Simulation summary

formula  symmetry  method  transverse speed of sound in a polycrystal [km/s]  elastic Debye temperature [K]
ordered Mg0.25Zn0.25Hg0.5S0.25Te0.75  Amm2, No. 38  GGA-PBEsol  1.500  161.6